Calculated properties

In3NAs2 (space group P3m1), (11-20) surface plane, 8.0 Å slab | LDA | mean distance to the nearest neighbour: 2.346 Å | distance between the film's outermost nuclei: 7.079 Å | shortest distance between two atoms: 2.065 Å
LiIr3 (space group Imm2), (100) surface, 4.0 Å film | PBEsol | surface energy: 2.9 J/m2
GeTiO4 (space group P321) | SevenNet-l3i5 (machine-learned potential) | volume: 20 Å³/atom
In3PAs2 (space group I-4m2) | PET-OMat-S (machine-learned potential) | volume: 29 Å³/atom
CuSb2AlTe5 (space group P3m1), neutral antimony monovacancy (V_Sb) (site 1 of 2), pure-element reservoirs, 36-atom supercell | LDA (remark: doubtful: it includes the strain energy of another functional's geometry) | formation energy: 0.7 eV
Sc6AlInN8 (space group Cm) | PBE (remark: doubtful: it includes the strain energy of another functional's geometry) | energy of mixing from Sc3InN4 and Sc3AlN4 in the C2/m structure: -0.015 meV/atom
MnFe2Pt3Ni6 (space group Pmm2), Li substituting for Ni (site 1 of 6), 16.7% Li | RPBE | density of states within about 0.4 eV of the Fermi level: 0.763 states/eV per atom | spin polarisation near the Fermi level: -30.36 % | net spin moment of the cell: 13.47 μB | largest spin moment on one atom: 3.490 μB
wurtzite InP (space group P63mc), (10-10) surface, 7.3 Å film | PBE | electron affinity: 4.0 eV; vs experimental value: InP (zincblende, F-43m): electron affinity = 4.35 eV (300 K)
ordered NiGe0.5Si0.5 (space group P21) | PET-OMat-S (machine-learned potential) | lowest optical phonon at the zone centre (negative if imaginary): 87.61 cm⁻¹
TaMoW2N4 (space group P3m1), (11-20) surface plane, 7.2 Å slab | r2SCAN | density of states within about 0.2 eV of the Fermi level: 0.555 states/eV per atom
ordered Ge0.5Si0.5O2 (space group P-421m), (100) surface plane, 8.5 Å slab | r2SCAN | electron affinity: 5.0 eV
L10 PtNi, (110) surface plane, 3.8 Å slab | PBE | density of states within about 0.2 eV of the Fermi level: 1.545 states/eV per atom | spin polarisation near the Fermi level: -61.28 % | largest spin moment on one atom: 0.864 μB